{"formula": "Fe2Ni8Al", "sg": "C2/m", "xc": "r2SCAN meta-GGA", "elastic constant C44 [GPa]": 133, "elastic constant C55 [GPa]": 58.4, "elastic constant C66 [GPa]": 134, "elastic constant C15 [GPa]": -20.4, "elastic constant C25 [GPa]": 7.3, "elastic constant C35 [GPa]": 27.1}